First-principles data

Ga7AlAs8 (F-43m), (311) surface by r2SCAN+rVV10 => specific surface energy 1.05 J m⁻²
tetragonal VMo5B4 (P4/m, #83) by r2SCAN => modulus of rigidity (G) 198 GPa, Young modulus 491 GPa
CrFe11Si4 (R-3m), (0001) surface by r2SCAN => specific surface energy 2.36 J m⁻²
gamma-molybdenum monocarbide (P-6m2, #187) by r2SCAN => average volume per atom 10.3 Å³/atom
ReO3-type aluminum trifluoride(211) slab by r2SCAN+rVV10 => specific surface energy 1.17 J m⁻²
orthorhombic Fe3B4 (Immm, #71) by r2SCAN => average volume per atom 7.7 Å³/atom
tetragonal YPt5Al2 (I4/mmm, #139) by r2SCAN => rms Fermi velocity 7.15 10⁵ m/s, unscreened plasma frequency along a 4.04 eV, plasma frequency for light polarized along b 4.04 eV, c-axis plasma frequency 4.23 eV
tetragonal PrCu2Si2 (I4/mmm, #139) by r2SCAN => formation energy per atom -0.61 eV per atom
monoclinic Ti5VC6(131) slab (C2/m, #12) by r2SCAN => specific surface energy 1.63 J m⁻²
ZrCoGe2 (Cmcm) by r2SCAN+rVV10 => formation energy per atom -0.42 eV per atom
orthorhombic YMoN2 (Pnma, #62) by r2SCAN => MFP below which phonons contribute 50% of κ_lat at 300 K (r²SCAN, BTE) 61.1 nm, τ_4ph⁻¹/τ_tot⁻¹ for heat-carrying modes (r2SCAN-BTE, T = 300 K) 2.1 %
rhombohedral Sb3SiSe6(010) slab (R3, #146) by r2SCAN (remark: perhaps lowered by a distortion) => specific surface energy 0.13 J m⁻²
tetragonal Ag2GaAlS4 (I-4, #82), temperature: 300 by Boltzmann equation in PBEsol => mean κ_L at 300 K (BTE, PBEsol) 1.05 W/m·K, lowest directional κ_L at 300 K from the PBEsol phonon Boltzmann transport equation 0.88 W/m·K, κ_L,max/κ_L,min at 300 K from the PBEsol phonon BTE 1.28, mean frequency-normalised phonon broadening at 300 K from Boltzmann transport with the PBEsol functional 3.65 %, relative contribution of phonon coherences to the lattice thermal conductivity at 300 K (BTE, PBEsol) 10.77 %
AuInTe2 (Ibam) by r2SCAN+rVV10 => calculated density 7.49 g/cm^3, E_compound − E_competing phases 9 meV/atom, E_coh per atom 3.14 eV per atom
orthorhombic Ba5Ag6 (Cmmm, #65) by r2SCAN => calculated density 5.78 g/cm^3, E_compound − E_competing phases 10 meV/atom, E_coh per atom 2.75 eV per atom, density of states at the Fermi level 0.61 per eV per atom
cubic ScZr3 (Pm-3m, #221) by r2SCAN+rVV10 => modulus of rigidity (G) 35 GPa, Young modulus 93 GPa
orthorhombic Rh2ZrSi (Pnma, #62) by r2SCAN => bulk elastic modulus 211 GPa
Sc4AsTe3 (P-3m1), spin-orbit: if heavy by the Boltzmann equation for a metal (r2SCAN, scaled by Ziman's formula, with PBEsol's spin-orbit correction) => r2SCAN Ziman electron-phonon resistivity at 77 K, SOC-corrected where applicable 6.44 μΩ cm
ZrNi4Ge2 (P42/mnm) by r2SCAN => modulus of rigidity (G) 75 GPa, Young modulus 199 GPa
orthorhombic SrCuScTe3 (Cmcm, #63) by r2SCAN+rVV10 => lattice thermal conductivity along the most conductive direction at 300 K (BTE, r2SCAN) 2.76 W/m·K
monoclinic Pa5Hf (C2/m, #12) by linear response in r2SCAN => electron-phonon coupling constant λ (r2SCAN) 0.57
rhombohedral InSb2Te4 (R-3m, #166) by optB86b-vdW => formation energy per atom -0.15 eV per atom
monoclinic Ba2MgCoCr2F14 (C2/c, #15) by r2SCAN+U => calculated density 4.67 g/cm^3, E_compound − E_competing phases 27 meV/atom
monoclinic PbCu2O2(110) slab (C2/c, #15) by r2SCAN => specific surface energy 0.51 J m⁻²
monoclinic AgCdInS3 (Cm, #8) by TASK => computed offset of the lowest direct gap above the band gap from the TASK meta-GGA 0.02 eV
orthorhombic La3BiO7 (Cmcm, #63) by HSE06 => computed E_g (direct) 3.20 eV, calculated density 7.04 g/cm^3, E_compound − E_competing phases -43 meV/atom
tetragonal Ce3GeO8 (I-42m, #121) by r2SCAN => calculated density 6.58 g/cm^3, E_compound − E_competing phases 54 meV/atom, E_coh per atom 6.40 eV per atom
rhombohedral Mo2O3 (molybdenum sesquioxide) (R-3c, #167) by HSE06, on the structure from r2SCAN+U, of the electrons alone, at long wavelengths => optical birefringence 0.014, refraction index 2.623
β-VTeO4 (P21/c) by HSE06, on the structure from r2SCAN+U => high-frequency dielectric constant 4.24
orthorhombic Mg3TeSe2(010) slab (Cmc21, #36) by r2SCAN+rVV10 => specific surface energy 0.53 J m⁻²
Ag2GeS3 (Cmc21) by strained cells' levels (r2SCAN, without spin-orbit coupling) => hole deformation potential 3.2 eV
tetragonal MnCo3Ga4(103) slab (P4/mmm, #123) by r2SCAN => vacuum work function 4.49 eV